First-principles data

PBEsol gives hexagonal Gd2O3 [P-3m1] (remark: doubtful) an average electron effective mass of 3.14 m_0.
GLLB-SC gives monoclinic ordered In0.5Al0.5Se [Cm, no. 8] (uniaxial strain ε = -1% along [100]) (remark: doubtful) an average electron effective mass of 0.28 m_0.
PBEsol gives a 2D sheet of niobium molybdenum rhenium sulfide NbMo2ReS8 (biaxial strain ε∥ = +3%) (remark: doubtful) an average electron effective mass of 0.95 m_0.
LDA gives monoclinic BGa2N4Sc [Pm, no. 6] an average electron effective mass of 0.27 m_0.
LDA gives AlCl3 [C2/m] (+1.2% biaxial strain in the (001) plane) (remark: doubtful) an average electron effective mass of 1.10 m_0.
PBEsol gives pyrochlore Mn2O7Y2 (-1.5% equibiaxial strain in (001)) an average electron effective mass of 0.67 m_0.
PBEsol gives trigonal lanthanum yttrium oxide La5YO9 [P3m1, no. 156] (remark: doubtful) an average electron effective mass of 1.36 m_0.
LDA (VWN) predicts that TiPBr [P3m1] (remark: doubtful) has an average electron effective mass of 1.04 m_0.